With PBEsol, we obtain for orthorhombic B2Ni2PdRu in Fmm2, orthorhombic a theoretical E_gap of 0.00 eV. With sX-LDA, we obtain for a sheet of Bi4Sb2SeTe8 in Cm (1 layer) a theoretical E_gap of 1.02 eV. With HSE12s, we obtain for the (010) surface of W2NiB2 in Immm (6.8 Å film) a theoretical E_gap of 0.00 eV. With r2SCAN+D3(BJ)-ATM, we obtain for the (11-20) surface of TaV3Ga2C2 in P3m1 (4.4 Å film) a theoretical E_gap of 0.00 eV. With HSE03, we obtain for a film, in (010) orientation, of Ag2In5Sr (about 12 Å thick, orientation given in the ordered crystal's axes, with thallium in place of the outermost indium) a theoretical E_gap of 0.00 eV. Calculations on a nanosheet of monoclinic Mo4ReS9Te in Cm, monoclinic (1 ML) with rVV10 yield a theoretical E_gap of 0.00 eV. With PBEsol, we obtain for the rhombohedral MgZr3 (10-10) surface in R-3m, rhombohedral (film 9.1 angstroms in thickness) a theoretical E_gap of 0.00 eV. With HSE06, we obtain for the orthorhombic HfSi2Ta3 (110) surface in Fmm2, orthorhombic (film 4.4 angstroms in thickness) a theoretical E_gap of 0.00 eV. With r2SCAN, we obtain for hexagonal As2MnSc6 in P-62m, hexagonal a theoretical E_gap of 0.00 eV. Calculations on rhombohedral silver phosphate in R3c, rhombohedral with LDA yield a theoretical E_gap of 0.58 eV. Calculations on orthorhombic AlAs2B2P in Imm2, orthorhombic with HSE12s yield a theoretical E_gap of 1.32 eV. Calculations on a sheet of BiIn3Sb2Te9 in Cm (2 layers) with HSE06+D3(BJ) yield a theoretical E_gap of 0.52 eV.